Computed values

Compound & Space group & System & Theory & Remark & Result \\
\hline
Zn₅MgS₆ & C222 & under uniaxial strain of -2% in the [001] direction & AM05 & - & hole mass (harmonic mean over directions) 0.451 m_e \\
SnMgP₂O₈ & C2/m & - & r²SCAN & doubtful & hole mass (harmonic mean over directions) 2.037 m_e \\
PbTa₂O₆ (lead metatantalate) & Pmma & - & mBEEF & - & hole mass (harmonic mean over directions) 1.475 m_e \\
KBa2O6I & R-3 & - & WC & - & hole mass (harmonic mean over directions) 2.405 m_e \\
LiLa2TaO6 & P21/c & at 12 GPa & HSE & doubtful & hole mass (harmonic mean over directions) 1.330 m_e \\
CdHgMg₂Te₄ & P3m1 & - & mBEEF & - & hole mass (harmonic mean over directions) 0.200 m_e; median energy of the optical transitions 4.582 eV \\
PbMgP₂ & I4̄2d & +2.4% uniaxial deformation along [001], cell otherwise fixed & GAM & - & hole mass (harmonic mean over directions) 0.206 m_e; median energy of the optical transitions 2.630 eV; energy relative to the unstrained cell 3.275 meV/atom; uniaxial stress, positive in tension 1.671 GPa \\
NbTaLa₂O₈ & C2 & (100) biaxial strain, ε∥ = +1.6%, ε⊥ = 0 & HSE & doubtful & hole mass (harmonic mean over directions) 1.669 m_e \\